Computed values

Formula; Symmetry; System; Theory; Result
CaNiS2; Cmcm; -; HSEsol; volume 19 Å³ per atom
Zn3SeTe2; P3m1; -; vdW-DF-cx; calculated smallest direct gap 0.648 eV
CoNi7; Fm-3m; -; DFT-HSE06; magnetic moment 0.9 μB per atom
rhombohedral Al4C3; R-3m; uniaxially strained by -3% along [1-100]; DFT-PBEsol; "energy relative to the unstrained cell 9.558 meV/atom; uniaxial stress, positive in tension -8.809 GPa"
Ba2Mg2CuAg; Imma; -; rVV10; density of states within about 0.4 eV of the Fermi level 0.749 states/eV per atom
Li2BeSiSe4; I-4; -; DFT (LDA); calculated smallest direct gap 2.565 eV
Pd4S; P-421c; +3.6% [100] uniaxial strain, lateral dimensions fixed; DFT-r2SCAN; "mean distance to the nearest neighbour 2.365 Å; shortest distance from S to its first shell of neighbours 2.349 Å; longest distance from S to its first shell of neighbours 2.546 Å"
Sc2O2S; P-3m1; -; DFT-HSE06; calculated smallest direct gap 3.971 eV
TaNbRu4Cu2; I4/mmm; -; DFT-PBEsol; lowest optical phonon at the zone centre (negative if imaginary) 77.42 cm⁻¹
InSn2; I4/mmm; -; DFT-HSE06; calculated band gap 0.0 eV
Ba2AuIn3; Cm; +1.5% biaxial strain in the (001) plane; DFT-HSE06; calculated band gap 0.0 eV
Ba2Sr2P2O; I4/mmm; -; DD-r2SCANH; calculated smallest direct gap 1.600 eV